Calculated properties

CuO2 in Pbca, orthorhombic by r2SCAN+U → rigidity modulus 56 GPa, Young's modulus (Y) 145 GPa
Ti3O5 in Cmcm by r²SCAN → rigidity modulus 68 GPa, Young's modulus (Y) 183 GPa
K3Ta2TcO8F in Cmmm by r²SCAN → rigidity modulus 118 GPa, Young's modulus (Y) 293 GPa
FeNiTi2 in Fm-3m, cubic by r²SCAN → rigidity modulus 67.4 GPa, Young's modulus (Y) 176 GPa
Cd4Se3Te in Pmm2, orthorhombic by r2SCAN+rVV10 → rigidity modulus 14 GPa, Young's modulus (Y) 39 GPa
Co2SiB in P21 by r²SCAN → rigidity modulus 129 GPa, Young's modulus (Y) 330 GPa
Mn6CrO7 in P42/mmc by r2SCAN+U → rigidity modulus 27 GPa, Young's modulus (Y) 76 GPa
C3Re2Ta3 in I4/mmm, tetragonal by r²SCAN → rigidity modulus 211.9 GPa, Young's modulus (Y) 529 GPa
Co5Ni16Zr3 in P-43m, cubic by r²SCAN → rigidity modulus 93 GPa, Young's modulus (Y) 241 GPa
Co2SiV in P6_3/mmc, hexagonal by r²SCAN → rigidity modulus 103 GPa, Young's modulus (Y) 267 GPa
LiZnIn3Bi4 in R3m by r2SCAN+rVV10 → rigidity modulus 18 GPa, Young's modulus (Y) 46 GPa
Ce2Co12P7 in P-6, hexagonal by r²SCAN → rigidity modulus 105 GPa, Young's modulus (Y) 268 GPa